First-principles data

| Formula | Case | Theory | Remark | Q$_{Bader}$ of Hf (ground state) [e] | Final-state partial charge on Hf from Bader analysis, including the charge of the core hole [e] |
|---|---|---|---|---|---|
| OH-terminated amorphous HfO$_2$ (6.7 OH nm⁻²) | surface Hf atom (bonded to 6 O and H; 3.0 Å below the adsorbate-free surface's top heavy atom) beside intact adsorbed SiH3Cl, θ = 0.84 nm⁻² | r2SCAN on r2SCAN+rVV10 geometries | one small patch, and a learned potential made the glass; at best metastable, as a reacted form is lower | 2.60 | 2.74 |